DFT results

A (001)-oriented surface of ordered Mg0.6Zn0.4O (space group Immm, No. 71) (15.0 Å thick film) was studied in PBEsol+D3(BJ) (remark: doubtful: it includes the strain energy of another functional's geometry), where its surface energy per unit area equals 2.69 J/m2. Within DFT-r2SCAN, HfSiN2O (space group Cm, No. 8) (remark: doubtful: it includes the strain energy of another functional's geometry) is found to have a formation energy from the elements of -2.03 eV/atom. Rb2LiFeF6 (space group P-3m1, No. 164) was studied in DFT-PBEsol, where its net magnetic moment μ equals 0.50 μB per atom. TaSnSe4 (space group C2/m, No. 12) was studied in PBE+D3(BJ), where its formation energy from the elements equals -0.56 eV/atom.